Computed values

Task: estimate the LDA result for rhombohedral In4CdAs4Se [R3m, no. 160] (remark: doubtful: it includes the strain energy of another functional's geometry).
Answer: ΔHf -0.25 eV atom⁻¹

Task: estimate the mBEEF result for tetragonal Ti6CN2 [P42/mnm, no. 136] (remark: doubtful: it includes the strain energy of another functional's geometry).
Answer: ΔHf -1.17 eV atom⁻¹